First-principles data

At the r2SCAN with semicore states level, an O atom (bonded to 3 In at 2.07 to 2.14 Å) in a-InGaZnO4 cooled at a rate of 270 × 10¹² K/s (defect-free, quenched sample 2) (remark: such values missed their lab check; a learned potential made the glass) shows a nuclear quadrupole coupling constant C_Q of ¹⁷O of 5.45 MHz.